Computed values

rev-vdW-DF2 gives SiHBr₂* dissociation to SiBr₂* + H* over the hexagonal MoSi₂(101̄1) surface with Si termination (remark: not checked against measurements; the surface itself rearranges) a reaction energy relative to isolated adsorbed species, without coadsorbate interactions of -0.60 eV.